| compound | case | theory | remark | Arrhenius activation energy of molecular desorption (250 °C) [eV] | log10 of the rate constant of molecular desorption in s⁻¹ (150 °C) | log10 of the rate constant of molecular desorption in s⁻¹ (250 °C) | log10 of the rate constant of molecular desorption in s⁻¹ (350 °C) |
|---|---|---|---|---|---|---|---|
| a-HfO2 (6.7 OH/nm²) | dichlorobis(cyclopentadienyl)hafnium adsorbed on a full inhibitor layer of acetic acid (bound by AcOH + OH* → C2H3O2* + H2O; 6.7 per nm²), A = 1.19 nm² per cell | transition-state theory on optB88-vdW//r²SCAN+rVV10 | not checked against measurements; one patch of a glass that a learned potential made; with estimated vibrations | 1.02 | 5.4 | 7.8 | 9.3 |